DFT results

We ran scalar-relativistic r2SCAN on the Au–Tl pair (neutral atoms, isolated) (lowest-energy state found, ratio of the interatomic potential to the unscreened nuclear repulsion) (remark: not checked against measurements) and found that its screening function χ at an internuclear separation of 1 Å is 0.00425 and its screening function χ at an internuclear separation of 1.1 Å is 0.00301. We ran scalar-relativistic r2SCAN on the Lu–Pt pair (neutral atoms, isolated) (lowest-energy state found, ratio of the interatomic potential to the unscreened nuclear repulsion) (remark: not checked against measurements; lacks spin-orbit coupling, which matters here) and found that its screening function χ at an internuclear separation of 1.1 Å is 0.00229, its screening function χ at an internuclear separation of 1.2 Å is 0.00152, its screening function χ at an internuclear separation of 1.3 Å is 0.000991, its screening function χ at an internuclear separation of 1.4 Å is 0.000627, its screening function χ at an internuclear separation of 1.5 Å is 0.000374 and its screening function χ at an internuclear separation of 1.6 Å is 0.000198.